Calculated properties

crystal; functional; result
cubic YB6(111)/hexagonal Mg(0001) stack; r²SCAN+rVV10; "work of separation (WoS) 1.28 J/m²; shortest nearest-neighbor distance across the interface 2.33 Å; ΔΦ (YB6 relative to Mg) 0.521 eV"
I-42d CuAlS2(101) on Pca21 HfO2(210); r²SCAN+rVV10 with HSE06 band edges; "Ev(CuAlS2) - Ev(HfO2) 3.11 eV; Ec(CuAlS2) - Ec(HfO2) 0.202 eV"